First-principles data

the gas-phase reaction Mo(OtBu)6 + H2O → Mo(OH)(OtBu)5 + tBuOH by transition-state theory on ωB97M(2)//PBE0-D3(BJ) (remark: not checked against measurements; the barrier from the reactants' complex may be much higher) -> log10 of the rate per molecule in s⁻¹ under 100 Pa of the co-reactant (200 °C) -16.1, log10 of the rate per molecule in s⁻¹ under 100 Pa of the co-reactant (300 °C) -13.1, log10 of the rate per molecule in s⁻¹ under 100 Pa of the co-reactant (400 °C) -10.9
gas-phase reaction TiCp(NMe2)3 + H2 → TiCpH(NMe2)2 + HNMe2 by transition-state theory on CCSD(T)//PBE0-D3(BJ) (remark: not checked against measurements) -> log10 of the rate per molecule in s⁻¹ under 100 Pa of the co-reactant (200 °C) -11.1, log10 of the rate per molecule in s⁻¹ under 100 Pa of the co-reactant (300 °C) -8.6, log10 of the rate per molecule in s⁻¹ under 100 Pa of the co-reactant (400 °C) -6.9
the gas-phase reaction GaEt3 + H2O → GaEt2(OH) + C2H6 by transition-state theory on PBE0-D3(BJ) (remark: not checked against measurements; the barrier from the reactants' complex may be much higher) -> log10 of the rate per molecule in s⁻¹ under 100 Pa of the co-reactant (200 °C) -1.8, log10 of the rate per molecule in s⁻¹ under 100 Pa of the co-reactant (300 °C) -1.1, log10 of the rate per molecule in s⁻¹ under 100 Pa of the co-reactant (400 °C) -0.5
the gas-phase reaction MoO2Cl2 + H2 → MoO2HCl + HCl by transition-state theory on ωB97M(2)//PBE0-D3(BJ) (remark: not checked against measurements) -> log10 of the rate per molecule in s⁻¹ under 100 Pa of the co-reactant (200 °C) -12.2, log10 of the rate per molecule in s⁻¹ under 100 Pa of the co-reactant (300 °C) -9.3, log10 of the rate per molecule in s⁻¹ under 100 Pa of the co-reactant (400 °C) -7.3
gas-phase reaction HfCp(NMe2)3 + HF → HfCpF(NMe2)2 + HNMe2 by transition-state theory on r2SCAN-D4//PBE0-D3(BJ) (remark: not checked against measurements; the reactants first form a complex; the barrier from the reactants' complex may be much higher) -> log10 of the rate per molecule in s⁻¹ under 100 Pa of the co-reactant (300 °C) 6.9, log10 of the rate per molecule in s⁻¹ under 100 Pa of the co-reactant (400 °C) 6.1
gas-phase reaction Zr(MeCp)2Me(OMe) + NH3 → Zr(MeCp)Me(NH2)(OMe) + MeCpH by transition-state theory on ωB97M(2)//PBE0-D3(BJ) (remark: not checked against measurements; the barrier from the reactants' complex may be much higher) -> log10 of the rate per molecule in s⁻¹ under 100 Pa of the co-reactant (200 °C) -14.4, log10 of the rate per molecule in s⁻¹ under 100 Pa of the co-reactant (300 °C) -11.5, log10 of the rate per molecule in s⁻¹ under 100 Pa of the co-reactant (400 °C) -9.4
gas-phase reaction Ge(dmamp)2 + H2O → Ge(OH)(dmamp) + Hdmamp, dmamp: 1-dimethylamino-2-methyl-2-propoxo by transition-state theory on r2SCAN-D4//PBE0-D3(BJ) (remark: not checked against measurements; the barrier from the reactants' complex may be much higher) -> log10 of the rate per molecule in s⁻¹ under 100 Pa of the co-reactant (200 °C) -3.5, log10 of the rate per molecule in s⁻¹ under 100 Pa of the co-reactant (300 °C) -2.5, log10 of the rate per molecule in s⁻¹ under 100 Pa of the co-reactant (400 °C) -1.9
gas-phase reaction AlCl3 + H2O → AlCl2(OH) + HCl by transition-state theory on ωB97M(2)//ωB97M-V (remark: not checked against measurements; the saddle lies below the separated products; the reactants first form a complex; the barrier from the reactants' complex may be much higher) -> log10 of the rate per molecule in s⁻¹ under 100 Pa of the co-reactant (200 °C) 4.8, log10 of the rate per molecule in s⁻¹ under 100 Pa of the co-reactant (300 °C) 4.5, log10 of the rate per molecule in s⁻¹ under 100 Pa of the co-reactant (400 °C) 4.4
gas-phase reaction WF5 + NH3 → WF4(NH2) + HF by transition-state theory on r2SCAN-D4//ωB97M-V (remark: not checked against measurements; the reactants first form a complex; the barrier from the reactants' complex may be much higher) -> log10 of the rate per molecule in s⁻¹ under 100 Pa of the co-reactant (200 °C) 3.1, log10 of the rate per molecule in s⁻¹ under 100 Pa of the co-reactant (300 °C) 2.9, log10 of the rate per molecule in s⁻¹ under 100 Pa of the co-reactant (400 °C) 2.8
the gas-phase reaction Bi(NMe2)3 + H2O → Bi(NMe2)2(OH) + HNMe2 by transition-state theory on PBE0-D3(BJ) (remark: not checked against measurements; the barrier from the reactants' complex may be much higher) -> log10 of the rate per molecule in s⁻¹ under 100 Pa of the co-reactant (200 °C) 3.0, log10 of the rate per molecule in s⁻¹ under 100 Pa of the co-reactant (300 °C) 3.0, log10 of the rate per molecule in s⁻¹ under 100 Pa of the co-reactant (400 °C) 3.0
gas-phase reaction Zn(acac)2 + HF → ZnF(acac) + Hacac, acac: acetylacetonato by transition-state theory on ωB97M(2)//PBE0-D3(BJ) (remark: not checked against measurements; the saddle lies below the separated products; the barrier from the reactants' complex may be much higher) -> log10 of the rate per molecule in s⁻¹ under 100 Pa of the co-reactant (200 °C) 1.8, log10 of the rate per molecule in s⁻¹ under 100 Pa of the co-reactant (300 °C) 2.0, log10 of the rate per molecule in s⁻¹ under 100 Pa of the co-reactant (400 °C) 2.2
gas-phase reaction SiMe3(NC4H8) + HF → SiMe3F + pyrrolidine, NC4H8: pyrrolidino by transition-state theory on CCSD(T)//PBE0-D3(BJ) (remark: not checked against measurements; the barrier from the reactants' complex may be much higher) -> log10 of the rate per molecule in s⁻¹ under 100 Pa of the co-reactant (200 °C) 0.1, log10 of the rate per molecule in s⁻¹ under 100 Pa of the co-reactant (300 °C) 0.4, log10 of the rate per molecule in s⁻¹ under 100 Pa of the co-reactant (400 °C) 0.7
gas-phase reaction Ti(C5Me5)(OMe)3 + H2 → TiH(OMe)3 + C5Me5H by transition-state theory on ωB97M(2)//PBE0-D3(BJ) (remark: not checked against measurements) -> log10 of the rate per molecule in s⁻¹ under 100 Pa of the co-reactant (200 °C) -21.7, log10 of the rate per molecule in s⁻¹ under 100 Pa of the co-reactant (300 °C) -17.4, log10 of the rate per molecule in s⁻¹ under 100 Pa of the co-reactant (400 °C) -14.3
gas-phase reaction Hf(OMe)4 + HF → HfF(OMe)3 + MeOH by transition-state theory on r2SCAN-D4//PBE0-D3(BJ) (remark: not checked against measurements; the saddle lies below the separated products; the reactants first form a complex; the barrier from the reactants' complex may be much higher; at the collision or kT/h limit) -> log10 of the rate per molecule in s⁻¹ under 100 Pa of the co-reactant (300 °C) 6.9, log10 of the rate per molecule in s⁻¹ under 100 Pa of the co-reactant (400 °C) 6.9
gas-phase reaction SiH2I2 + NH3 → SiHI2(NH2) + H2 by transition-state theory on r2SCAN-D4//PBE0-D3(BJ) (remark: not checked against measurements; the barrier from the reactants' complex may be much higher) -> log10 of the rate per molecule in s⁻¹ under 100 Pa of the co-reactant (200 °C) -11.5, log10 of the rate per molecule in s⁻¹ under 100 Pa of the co-reactant (300 °C) -9.0, log10 of the rate per molecule in s⁻¹ under 100 Pa of the co-reactant (400 °C) -7.2
the gas-phase reaction NiCp2 + H2O → NiCp(OH) + CpH by transition-state theory on ωB97M(2)//PBE0-D3(BJ) (remark: not checked against measurements; the barrier from the reactants' complex may be much higher) -> log10 of the rate per molecule in s⁻¹ under 100 Pa of the co-reactant (200 °C) -11.9, log10 of the rate per molecule in s⁻¹ under 100 Pa of the co-reactant (300 °C) -9.2, log10 of the rate per molecule in s⁻¹ under 100 Pa of the co-reactant (400 °C) -7.3